protactinium platinum phosphide (PaPtP) (space group P6_3/mmc, No. 194) | DFT (PBE) | E_f -1.11 eV atom⁻¹